First-principles data

interstitial oxygen in amorphous gallium zinc oxide (Ga:Zn = 1:1) (total charge -1, r(O–Ga) = 1.87 Å, 1.94 Å, 2.15 Å) was studied in r²SCAN (remark: a learned potential made the glass), where its net atomic charge of that O from Bader analysis equals -1.14 e.